Computed values

monocation [MgBr(H$_{2}$O)$_{5}$]⁺ in water solution, octahedral, singlet
functional: ωB97M-V/SMD//B3LYP-D4 with no outer waters
intrinsic atomic orbital (IAO) charge of the Mg atom: 1.62 e
Br ligand charge (IAO): -0.87 e
⟨q$_{IAO}$⟩ of the H₂O ligands: 0.05 e
highest IAO charge on any H atom: 0.435 e